Computed values

r2SCAN gives W [Pm-3n] (A15 structure, in shear on (001) along [110], other stresses relaxed) (remark: past the first instability in r2SCAN) a minimum eigenvalue of the acoustic tensor at 28% shear strain of -6.1 GPa.
r2SCAN gives TiSi2 [Fddd] (C54 structure, axes b < a < c, in hydrostatic tension) a smallest elastic wave modulus under an average linear strain of 6% of 59.7 GPa and a smallest elastic wave modulus under an average linear strain of 8% of 26.7 GPa.
r2SCAN predicts that TiO2 [I41/amd] (anatase structure, in tension along [100], other stresses relaxed) (remark: past the first instability in r2SCAN) has a smallest Christoffel matrix eigenvalue ρv² over all directions at 5% tensile strain of 30.9 GPa, a smallest Christoffel matrix eigenvalue ρv² over all directions at 10% tensile strain of 16.2 GPa and a smallest Christoffel matrix eigenvalue ρv² over all directions at 17.5% tensile strain of -59.8 GPa.
r2SCAN+rVV10 gives MoS2 [P63/mmc] (2H, (10-10)[-12-10] shear, all other stress components relaxed) (remark: past the first instability in r2SCAN+rVV10) a minimum eigenvalue of the acoustic tensor at 17.5% shear strain of -3.0 GPa.